Simulation summary

[r2SCAN-D4/SMD//B3LYP-D4] reaction NH₂OH + Si(OH)₃(OSiF(OH)₂) → SiF(OH)₂(ONH₂) + Si(OH)₄ in aqueous solution, undissociated solutes at 1 mol L⁻¹ in pure water, no explicit solvent molecules (remark: checked against only a few measurements): reaction Gibbs energy Δ_rG at 25 °C = 16.4 kJ mol⁻¹
[DFT-r2SCAN] HfN (Fm-3m), coherent twin boundary through the cations on (111) (remark: not checked against measurements): planar fault energy = -98.4 mJ/m²
[harmonic transition-state theory on rev-vdW-DF2] reaction HI* + O* → OH* + I* on Mo(321) (remark: this method missed its lab check on barriers): common logarithm of the rate constant of the forward reaction in s⁻¹ per site, at 200 °C and unit coverages = 12.3, common logarithm of the rate constant of the forward reaction in s⁻¹ per site, at 300 °C and unit coverages = 12.4, common logarithm of the rate constant of the forward reaction in s⁻¹ per site, at 400 °C and unit coverages = 12.4, log10 of the backward rate constant in site⁻¹ s⁻¹ at 300 °C and unit coverages = -1.3
[rev-vdW-DF2//r2SCAN+rVV10] NiO (100) surface, no adsorbates, etch step *OH + *OH → *O + H2O(g) (H2O forming from OH and a neighbouring OH; once the site has reacted with 2 HCl), 1.38 nm² slab cell (remark: not checked against measurements; no Hubbard U; other bonds change too; the initial surface may have a lower form): reaction energy to separated products at the most favourable site found = 0.56 eV
[PBE0-D3(BJ) on r2SCAN+rVV10 geometries] amorphous SiOₓ with x = 1.75 (modelled as Si40O70), reaction Si-O + NH3 → Si-NH2 + H-O of one molecule with one Si-O bond, at one 1.61 Å bond picked as typical, with the attacked Si bonded to 4 O, and the leaving O to 2 Si at an angle of 142° to the bond (remark: not checked against measurements; the glass is a bond-switching model; other bonds change too): insertion energy of the intact molecule from the gas phase to a site beside the bond in the empty glass = -0.50 eV
[ωB97M(2) with measured sublimation enthalpies and rev-vdW-DF2's formation energy of the solid] the reaction Ni(iPr-dad)2(g) + 4 SiH3Cl(g) → NiSi2(s) + iPr-dad(g) + CH3CHCH2(g) + CH2CCH2(g) + 2 SiCl2(g) + 2 HCN(g) + 8 H2(g), iPr-dad: 1,4-diisopropyl-1,4-diazabutadiene (remark: the same calculation in ωB97M-V missed its lab check): enthalpy of reaction at 298 K = 6.85 eV
[ωB97M-V//ωB97X-D3(BJ)] Hf(CH₃O)₄ + AlH₃ → HfH(CH₃O)₃ + AlH₂(CH₃O) (gas-phase ligand exchange) (remark: not checked against measurements): H(TS) − ΣH(isolated starting reactants) at 298 K for step 2 of 2 on the singlet path = -81.5 kJ mol⁻¹
[DFT-PBEsol] polar orthorhombic (Pca21) ZrO2 with La on 12.5% of the cation sites and F on 6.25% of the anion sites, stress-free, one quasi-random Zr28La4O60F4 cell, uniform polarization reversal with oxygen crossing the cation planes, through Pbcm (remark: not checked against measurements): polarization switching barrier = 131.4 meV per formula unit, energy of the polarization-reversed state with respect to the starting state, for a fixed dopant arrangement = 14.5 meV per formula unit, spontaneous polarization P_s (half the switched charge along c) = 66.5 μC cm⁻²
[r2SCAN+rVV10] SiH2(NEt2)2 adsorbed on hydroxylated monoclinic HfO2(-111), with 2.3 terminal OH, 2.3 bridging OH and 2.3 H2O per nm², undissociated, 0.57 molecules/nm²: slab deformation energy = 0.08 eV, adsorbate deformation energy = 0.06 eV, interaction energy between the deformed adsorbate and the deformed surface = -1.24 eV, nonlocal dispersion contribution to the adsorption energy = -0.66 eV
[r2SCAN ΔSCF] InGaZnO₄ (P2/m, monoclinic), Al–O complex (Al_Ga–Oᵢ), Ga and Zn ordered in rows, charge +2, atom: Zn with 5 O at 1.94 to 2.29 Å, 2.8 Å from the defect (remark: such values missed their lab check, which had only other elements): ΔBE(Zn 2p) vs. defect-free bulk = 1.06 eV, initial-state contribution to the Zn 2p core-level shift relative to the perfect crystal = 1.07 eV, final-state contribution to the Zn 2p core-level shift relative to the perfect crystal = -0.01 eV
[optB88-vdW//rev-vdW-DF2] the reaction RuCp2* → Ru(cyclo[CCHCHCHCH])(Cp)* + H* on Ru(0001) precovered with 5.0 O per nm², 1.59 nm² cell (remark: the same calculation in rev-vdW-DF2 missed its lab check on clean surfaces' barriers): activation energy (E_a) relative to the adsorbed reactant state = 0.45 eV, transition-state destabilization relative to the clean surface, both energies referenced to the gas (positive = less stable) = 0.11 eV
[transition-state theory on optB88-vdW//r2SCAN+rVV10] Cu(100), with half a layer of Cl in fourfold hollows (c(2×2)), reaction SiMe3(NMe2) → C5H14NSi* + H* (by C-H scission, with the H going to the surface's Cl; SiMe3(NMe2) = (dimethylamino)trimethylsilane), 1.01 nm² cell, gas at 10 Pa (remark: r2SCAN+rVV10 missed its lab check on sticking probabilities; with estimated vibrations): log10 of the rate constant from the adsorbed state in s⁻¹ at 250 °C = -5.8
[RPBE] the Σ5 (310)[001] symmetric tilt grain boundary in fluorite CoSi2 (remark: not checked against measurements; may include another fault beside the boundary; a lower structure may exist): work of separation, W_sep = 2.77 J/m2
[rev-vdW-DF2] MoCl2 (Cmce) (remark: not checked against measurements): heat of formation at 298 K from solid molybdenum and Cl₂ gas at 1 bar, with harmonic phonons = -1.063 eV atom⁻¹
[binary-encounter-Bethe (BEB) theory on Hartree-Fock orbitals with an ωB97M-V threshold] gaseous Ir(CO)3, name: tricarbonyliridium (remark: not checked against measurements; Hartree-Fock's electronic state may differ from DFT's): total electron-impact ionization cross section at 8 eV = 0.0126 Å², total electron-impact ionization cross section at 10 eV = 0.246 Å², total electron-impact ionization cross section at 12 eV = 0.821 Å², total electron-impact ionization cross section at 15 eV = 2.02 Å², total electron-impact ionization cross section at 20 eV = 3.99 Å², total electron-impact ionization cross section at 30 eV = 7.98 Å²
[r2SCAN on HSE06 geometries] AlN, Ge replacing N (Ge_N), charge +2, spin 3/2, about C3v symmetry, nucleus: N with 4 Al at 1.86 to 1.90 Å, 2.96 Å from the atom with the most spin, mean of 3 alike (remark: in a test radical the isotropic part was over 25% off the all-electron value): isotropic hyperfine parameter A_iso of ¹⁴N = 6.74 MHz, ¹⁴N anisotropic hyperfine constant b (A∥ = a + 2b) = 1.90 MHz
[DFT-r2SCAN] Rh interstitial in a-Ta₄₀W₃₅Si₂₅, largest-void insertion with ionic relaxation, mean of the per-site values (remark: this method missed its lab check; a learned potential made the glass; other atoms move most in some hops; the glass settled further at some sites; single hops understate the barrier to diffusion): minimum migration energy for one hop = 1.34 eV, transition-state solution energy for the easiest hop, relative to bulk rhodium = 0.83 eV
[RPBE//rev-vdW-DF2] atomic Al adsorbed on Al/Ir-terminated IrAl(110) (remark: the same calculation in rev-vdW-DF2 missed its lab check): formation energy with solid elemental Al as reference = -0.67 eV
[HSE06 on r2SCAN+rVV10 geometries] polar orthorhombic ZrO₂ (space group 29) with cation-site Gd at 6.25% and compensating O vacancies on 1.56% of the O sublattice, film orientation (001), +2% biaxial strain, single quasi-random Zr₃₀Gd₂O₆₃ supercell, lowest unconstrained path located for switching 32 formula units (remark: not checked against measurements; the path passes a structure below both polar states): polarization switching barrier = 4.7 meV per formula unit
[transition-state theory on rev-vdW-DF2//r2SCAN+rVV10] clean Pt(111) surface, reaction Hf(MeCp)2Me2 → Hf(MeCp)Me2* + MeCp* (Hf(MeCp)2Me2 = dimethylbis(methylcyclopentadienyl)hafnium), 1.07 nm² supercell, gas pressure 10 Pa (remark: this method missed its lab check on sticking probabilities; a higher saddle may lie on the way; a lower, reacted state exists; crowded by its periodic images; its electronic state is in doubt; the saddle may be that of another motion): base-10 logarithm of the per-site net rate in s⁻¹ at 150 °C, assuming no competing reactions = 4.1, base-10 logarithm of the per-site net rate in s⁻¹ at 250 °C, assuming no competing reactions = 4.1, base-10 logarithm of the per-site net rate in s⁻¹ at 350 °C, assuming no competing reactions = 4.0, base-10 logarithm of the per-site net rate in s⁻¹ at 450 °C, assuming no competing reactions = 4.0
[transition-state theory on rev-vdW-DF2//r2SCAN+rVV10] a-SiO₂ slab with 4.1 surface OH per nm², reaction O-H* + Ru(EtCp)(NC4H4) → O-Ru(EtCp)* + pyrrole (Ru(EtCp)(NC4H4) = (ethylcyclopentadienyl)(pyrrolyl)ruthenium) at a full inhibitor layer of bis(dimethylamino)dimethylsilane (bound by SiMe2(NMe2)2 + H* → SiC4H12N* + C2H7N; 2.1 per nm²), less one molecule per cell,, 1.45 nm² supercell, gas pressure 10 Pa (remark: not checked against measurements; no saddle was found; one patch of a glass that a learned potential made; the products lie above the transition state; the reference layer relaxed to a lower form; the slab has a lower form; with estimated vibrations): base-10 logarithm of the per-site net rate in s⁻¹ at 150 °C, assuming no competing reactions = -9.5, base-10 logarithm of the per-site net rate in s⁻¹ at 250 °C, assuming no competing reactions = -7.0, base-10 logarithm of the per-site net rate in s⁻¹ at 350 °C, assuming no competing reactions = -5.3
[r2SCAN+rVV10] polar orthorhombic HfO₂ (space group Pca2_1) with 12.5% of the cations replaced by La and 12.5% by Nb, fully relaxed, single Hf₂₄La₄Nb₄O₆₄ SQS: orientationally averaged static dielectric constant, clamped cell = 27.8, ε_aa(0) at fixed strain, a being the long axis = 22.6, strain-clamped static dielectric constant ε_bb = 28.5, static dielectric constant parallel to the polarization axis c at constant strain = 32.3
[r2SCAN+rVV10] β-Si₃N₄(0001) covered with NH₂ (6.0 nm⁻²) and NH (6.0 nm⁻²), band of the N-H stretch of hydrogen-bonded NH bonded to two Si (mixed with the antisymmetric C-H stretch of CH2 bonded to C and Si; the lower in wavenumber of 2 such; 2 modes per cell) at the reacting site after the step N-H* + Si(nPr)Cl3 → N-Si(nPr)Cl2* + HCl, 1.5 nm² per periodic cell (remark: such values missed their lab check in r2SCAN+rVV10; the product may have lower forms): harmonic band position averaged over modes with intensities as weights = 3042 cm⁻¹, harmonic frequency ω of the deuterated analog (D for H) = 2237 cm⁻¹
[RPBE//rev-vdW-DF2] dissociation of adsorbed SiH₂Br into SiHBr* and H* on Si-terminated t-MoSi₂(112) (tetragonal): activation energy (E_a) relative to the adsorbed reactant state = 0.80 eV